crystal	symmetry	theory	remark	formation energy [eV atom⁻¹]
MgCdO2	R3m	r2SCAN+D3(BJ)	-	-1.98
Cd2Ag3 intermetallic	Immm	TM	-	-0.07
LaSc2Ni intermetallic	P4/mmm	r2SCAN+rVV10	-	-0.19
RbScGeBr5Cl	P1	PBEsol	-	-1.55
La2SbTe	P4/mmm	PET-OMat-S (machine-learned potential)	-	-1.47
MgAsPN4	Cc	r²SCAN	-	-0.33
InGa5P5As	P3m1	rSCAN	doubtful: it includes the strain energy of another functional's geometry	-0.46
Hg3S2Se	Immm	PBEsol	-	-0.09